Computed values

monoclinic ordered Sr0.5Ca0.5P2 in No. 5, at 1 GPa / hybrid DFT (HSE06) (remark: doubtful: the k-mesh, or the interpolation on it, may be too coarse) / near-Fermi-level density of states (DOS, window half-width ≈ 0.2 eV): 0.164 states/eV per atom
Ti5Al2C3 MAX phase, +1% uniaxial strain along [11-20] / hybrid DFT (HSE06) / near-Fermi-level density of states (DOS, window half-width ≈ 0.2 eV): 0.226 states/eV per atom / strain-induced change in total energy: 1.398 meV per atom / uniaxial stress (+ tensile, − compressive): 3.441 GPa
hexagonal Zr3IrCoNiAl3 in No. 174, +3.6% biaxial strain in the (0001) plane / DFT-PBEsol / near-Fermi-level density of states (DOS, window half-width ≈ 0.2 eV): 0.516 states/eV per atom / half-trace of the in-plane stress tensor (compression negative): 4.160 GPa
TaCo2 in Fd-3m, at 6 GPa / hybrid DFT (HSE06) / near-Fermi-level density of states (DOS, window half-width ≈ 0.2 eV): 0.791 states/eV per atom / spin polarisation in the vicinity of the Fermi level: 16.45 % / maximum site-projected spin moment: 1.454 μ_B